DFT results

Q: What does PET-OMat-S (machine-learned potential) give for Rb2SeBr4 (space group I4/mmm, no. 139)?
A: The softest optical mode frequency at q = 0 (negative if unstable) is 26.51 cm^-1.

Q: What does PBEsol give for GaAl2B2N5 (space group Cm, no. 8) (+5.4% shear strain between [001] and [010])?
A: The softest optical mode frequency at q = 0 (negative if unstable) is 171.7 cm^-1.

Q: What does SevenNet-0 (machine-learned potential) give for Zn5S4Te (space group I-4m2, no. 119)?
A: The softest optical mode frequency at q = 0 (negative if unstable) is 47.39 cm^-1.

Task: estimate the r²SCAN result for K3SeO4H (space group P-43m, no. 215).
Answer: softest optical mode frequency at q = 0 (negative if unstable) 63.27 cm^-1, average high-frequency dielectric constant 2.397, isotropically averaged refractive index n(λ → ∞) 1.548 and optical birefringence (extraordinary minus ordinary) 0.000